Computed values

We ran r2SCAN+rVV10 on monolayer In2Se3 with the α-In2Se3-type structure (εxx = εyy = -4%, geometry optimized from a polar structure, bottom metal CN = 4, top metal CN = 6) (remark: not checked against measurements; another form is lower than the polar one) and found that its shortest In-Se bond distance (In coordination number 4) is 2.50 Å, its longest In-Se distance for 4-coordinate In is 2.60 Å, its shortest In-Se bond distance (In coordination number 6) is 2.63 Å and its longest In-Se distance for 6-coordinate In is 2.83 Å.